DFT results

Compound  Case  Theory  Remark  Result
low-density amorphous InGaZnO<sub>4</sub> (5.24 g/cm³)  In atom (bonded to 5 O at 2.07 to 2.18 Å), defect-free quenched configuration #6  r2SCAN  such values missed their lab check, which had only other elements; a learned potential made the glass  ¹¹⁵In nuclear quadrupole coupling constant (C_Q) 269 MHz; quadrupole asymmetry parameter η 0.52
amorphous In-Zn oxide (In:Zn = 1:2)  In atom (with a share of the trapped electrons; neighbours O at 2.15, 2.21, 2.24 and 2.62 Å; nearest metal Zn at 2.62 Å; 3.01 Å from the defect) at interstitial H (charge -1; as a hydroxyl; nearest metals Zn at 2.3 Å, Zn at 2.6 Å, Zn at 2.6 Å, Zn at 2.6 Å and Zn at 2.7 Å)  LAK on r²SCAN geometries  such values missed their lab check, which had only other elements; a learned potential made the glass; it may ionize in a larger cell; metals trap two of the electrons, and in HSE06 such forms are almost never as stable as charge +1  ¹¹⁵In nuclear quadrupole coupling constant (C_Q) -252 MHz; quadrupole asymmetry parameter η 0.57
amorphous oxide of In and Ga in the atomic ratio 1:1  In atom (bonded to 6 O at 2.10 to 2.32 Å), defect-free quenched configuration #1  HSE06 on r²SCAN geometries  such values missed their lab check, which had only other elements; a learned potential made the glass  ¹¹⁵In nuclear quadrupole coupling constant (C_Q) 261 MHz
amorphous indium gallium zinc oxide with an atomic ratio of In:Ga:Zn = 2:1:2  In atom (bonded to 5 O at 2.07 to 2.51 Å), defect-free quenched configuration #3  LAK on r²SCAN geometries  such values missed their lab check, which had only other elements; a learned potential made the glass; the sign means little, as η is near 1  ¹¹⁵In nuclear quadrupole coupling constant (C_Q) -217 MHz
amorphous indium gallium zinc oxide with an atomic ratio of In:Ga:Zn = 3:1:1  In atom (bonded to 5 O at 2.01 to 2.33 Å), defect-free quenched configuration #4  LAK on r²SCAN geometries  such values missed their lab check, which had only other elements; a learned potential made the glass  ¹¹⁵In nuclear quadrupole coupling constant (C_Q) -349 MHz
amorphous In-Ga-Zn oxide (In:Ga:Zn = 10:1:1)  In atom (bonded to 5 O at 2.08 to 2.19 Å) (the higher in coupling of 2 such), defect-free, quenched sample 4  r²SCAN with semicore states  such values missed their lab check, which had only other elements; a learned potential made the glass  ¹¹⁵In nuclear quadrupole coupling constant (C_Q) 223 MHz
amorphous oxide of In and Ga in the atomic ratio 3:1  In atom (bonded to 5 O; 3.88 Å from the defect) at an O vacancy holding one H (charge +1; as H on metal; the missing O was bonded to 3 In; nearest metals In at 2.0 Å, In at 2.1 Å, In at 2.2 Å, In at 3.7 Å and In at 3.7 Å)  r2SCAN  such values missed their lab check, which had only other elements; a learned potential made the glass  ¹¹⁵In nuclear quadrupole coupling constant (C_Q) -423 MHz; quadrupole asymmetry parameter η 0.56
amorphous indium gallium zinc oxide with an atomic ratio of In:Ga:Zn = 1:2:1  In atom (with a share of the trapped electrons; neighbours O at 2.12, 2.16, 2.18 and 2.46 Å; nearest metal Ga at 2.67 Å; 1.44 Å from the defect) at an O vacancy (charge 0; the missing O was bonded to 1 In, 2 Ga and 1 Zn; nearest metals In at 1.4 Å, Ga at 1.8 Å, Zn at 2.5 Å, Ga at 2.5 Å and Ga at 3.5 Å)  HSE06 on r²SCAN geometries  such values missed their lab check, which had only other elements; a learned potential made the glass  ¹¹⁵In nuclear quadrupole coupling constant (C_Q) 319 MHz; quadrupole asymmetry parameter η 0.72